| crystal | case | theory | remark | result |
|---|---|---|---|---|
| amorphous HfO2 with 6.7 OH per nm² | O atom (bonded to C, and to 2 Hf of the surface) of intact adsorbed acetone, coverage 0.84 per nm² | r²SCAN ΔSCF on r²SCAN+rVV10 geometries | not checked against measurements; one small patch, and a learned potential made the glass; a bond of the surface opens | core-level O 1s binding-energy shift (relative to O bonded to C in gaseous acetone) -1.98 eV; initial-state part of the O 1s shift (relative to O bonded to C in gaseous acetone) 0.02 eV; final-state (screening) part of the O 1s shift (relative to O bonded to C in gaseous acetone) -2.00 eV |
| amorphous In-Ga-Zn oxide (In:Ga:Zn = 1:3:2) | O atom (of a hydroxyl; neighbours Zn at 2.07 Å (which has 4 O), In at 2.12 Å (5 O); H at 0.974 Å; 0.97 Å from the defect) at interstitial H (charge +1; as a hydroxyl; nearest metals Zn at 2.4 Å, Zn at 2.5 Å, In at 2.6 Å, Ga at 2.6 Å and In at 2.7 Å) | r²SCAN ΔSCF | a learned potential made the glass; without the cell's charged background, about 0.2 eV higher per unit of positive charge | O 1s binding energy relative to the average for oxygen in the defect-free film 0.85 eV |
| Si(001)-supported HfO2/SiO2 containing Al dopants | O atom (bonded to 2 Si at 1.66 to 1.68 Å and 1 Hf at 2.74 Å; 0.8 Å into the amorphous SiO2 from the SiO2/HfO2 interface nearest the channel's lower face) in a stack | r²SCAN ΔSCF on HSE06 geometries | atoms' shifts narrowly missed their lab check; one small model of the interface | ΔBE(O 1s) vs. the interior mean of the a-SiO2 on the channel's top surface 0.83 eV |
| non-crystalline In-Zn oxide of metal composition In:Zn = 1:2 | O atom (neighbours Zn at 1.92 Å (which has 3 O), Zn at 1.96 Å (4 O), Zn at 2.03 Å (4 O), Zn at 2.06 Å (5 O); 2.75 Å from the defect) at an O vacancy (charge +2; the missing O was bonded to 1 In and 3 Zn; nearest metals In at 2.3 Å, Zn at 2.4 Å, Zn at 2.5 Å, Zn at 2.7 Å and Zn at 3.3 Å) | LAK ΔSCF on r²SCAN geometries | not checked against measurements; a learned potential made the glass; without the cell's charged background, about 0.2 eV higher per unit of positive charge | O 1s binding energy relative to the average for oxygen in the defect-free film 0.52 eV |
| non-crystalline In-Zn oxide of metal composition In:Zn = 2:1 | O atom (neighbours Zn at 2.01 Å (which has 4 O), In at 2.11 Å (5 O), In at 2.20 Å (5 O), In at 2.32 Å (4 O); 3.29 Å from the defect) at an O vacancy (charge 0; the missing O was bonded to 3 In; nearest metals In at 1.4 Å, In at 2.1 Å, In at 2.4 Å, In at 3.3 Å and In at 3.3 Å) | HSE06 ΔSCF on r²SCAN geometries | not checked against measurements; a learned potential made the glass | O 1s binding energy relative to the average for oxygen in the defect-free film 0.41 eV |
| non-crystalline In–Ga–Zn oxide with [In]:[Ga]:[Zn] = 2:2:1 | O atom (of a hydroxyl; neighbours Ga at 1.87 Å (which has 4 O), In at 2.21 Å (5 O); H at 0.978 Å; 0.98 Å from the defect) at interstitial H (charge -1; as a hydroxyl; nearest metals Ga at 2.5 Å, In at 2.7 Å, Ga at 3.2 Å, In at 3.2 Å and Ga at 3.5 Å) | HSE06 ΔSCF on r²SCAN geometries | a learned potential made the glass; it may ionize in a larger cell; metals trap two of the electrons, and in HSE06 such forms are almost never as stable as charge +1; includes a lasting rearrangement of the glass; without the cell's charged background, about 0.2 eV higher per unit of positive charge | O 1s binding energy relative to the average for oxygen in the defect-free film 1.62 eV |
| Al2O3-on-In0.5Ga0.5As heterostructure with (110) substrate orientation | O atom (bonded to 3 Al at 1.71 to 1.85 Å; 5.3 Å into the amorphous Al2O3 from the interface) in a stack | r²SCAN ΔSCF on HSE06 geometries | atoms' shifts narrowly missed their lab check; one small model of the interface; the alloy is an ordered stand-in | O 1s chemical shift from the average binding energy in the bulk-like region of the amorphous Al2O3 -0.06 eV |
| amorphous HfO2/amorphous InGaZnO4 heterostructure | O atom (bonded to 1 H at 0.99 Å, 1 Zn at 1.99 Å and 1 Hf at 2.10 Å; bonded to the added H; 0.7 Å into the amorphous InGaZnO4 from the interface) at an O vacancy with added H (charge +3; 0.2 Å into the amorphous InGaZnO4 from the interface) in a stack | r²SCAN ΔSCF on HSE06 geometries | atoms' shifts narrowly missed their lab check; one small model of the interface; includes a wider rearrangement of the stack; atoms move off their sites; the passivant doesn't stay bonded at the defect | O 1s core-electron binding energy shift (ΔCEBE), zeroed at the interior average of the amorphous InGaZnO4 film without the defect 0.80 eV |
| clean (0001) surface of cobalt | O atom (in CH3O2S; bonded to S, and to 2 Co of the surface) of reacted MeSO3H (split into CH3O2S (on Co) and OH (on Co)), θ = 1.19 nm⁻² | r²SCAN ΔSCF on r²SCAN+rVV10 geometries | not checked against measurements; other products may be lower | core-level O 1s binding-energy shift (relative to O bonded to S in gaseous MeSO3H, after adding the adsorbate-free surface's work function) -2.42 eV; initial-state part of the O 1s shift (relative to O bonded to S in gaseous MeSO3H, after adding the adsorbate-free surface's work function) 1.28 eV; final-state (screening) part of the O 1s shift (relative to O bonded to S in gaseous MeSO3H, after adding the adsorbate-free surface's work function) -3.70 eV |
| amorphous Al2O3/amorphous Si3N4 heterostructure | O atom (bonded to 4 Al at 1.80 to 1.98 Å; 2.4 Å into the amorphous Al2O3 from the interface) in a stack | r²SCAN ΔSCF on HSE06 geometries | atoms' shifts narrowly missed their lab check; one small model of the interface | O 1s chemical shift from the average binding energy in the bulk-like region of the amorphous Al2O3 0.52 eV |
| non-crystalline In-Ga oxide of metal composition In:Ga = 1:1 | O atom (neighbours In at 2.19 Å (which has 4 O), In at 2.20 Å (5 O), In at 2.21 Å (6 O), In at 2.24 Å (5 O); 2.76 Å from the defect) at an O vacancy (charge 0; the missing O was bonded to 2 In and 1 Ga; nearest metals Ga at 1.7 Å, In at 1.9 Å, In at 2.0 Å, Ga at 3.7 Å and In at 3.7 Å) | HSE06 ΔSCF on r²SCAN geometries | not checked against measurements; a learned potential made the glass; the structure isn't a minimum in HSE06 | O 1s binding energy relative to the average for oxygen in the defect-free film -0.20 eV |
| SiO2(101) (α-cristobalite, OSiMe3: 2.4 nm⁻², OH: 2.4 nm⁻²) | O atom (in C3H6O; bonded to C, and to Si of the surface) of reacted acetone (turned into C4H9O (with CH3 from the slab, on Si)), θ = 0.61 nm⁻² | PBEsol ΔSCF on r²SCAN+rVV10 geometries | not checked against measurements; one of several forms of this termination; other products may be lower | core-level O 1s binding-energy shift (relative to O bonded to C in gaseous acetone) -1.55 eV |